Simulation summary

crystal & case & functional & result \\
\hline
bare (0001) face of ruthenium & reaction [C5H6O2]H* + Hf(OtBu)4 → [C5H6O2]Hf(OtBu)3* + tBuOH (Hf(OtBu)4 = tetrakis(tert-butoxo)hafnium) at a full inhibitor layer of acetylacetone (enol) (bound by Hacac → C5H7O2* + ½ H2; 2.5 per nm²), simulation cell cross-section 1.57 nm² & r2SCAN+rVV10 & Bader charge of the reacting H atom at the transition state 0.64 e; Bader charge of the reacting Hf atom at the transition state 2.66 e \\
H-terminated GaN(0001) apart from the reaction site & reaction C2H5* + H* → C2H6(g) (recombinative desorption) at two neighbouring top atoms (Ga-C2H5 and Ga-H), θ(H) = 3/4, in-plane cell area 1.05 nm² & r2SCAN+rVV10 & Bader charge of the reacting H atom at the transition state 0.06 e; Bader charge of the reacting C atom at the transition state -0.36 e \\